Calculated properties

Task: estimate the DFT-r2SCAN result for the Cu6Si(10-14) surface in R-3m, rhombohedral.
Answer: WF 4.49 eV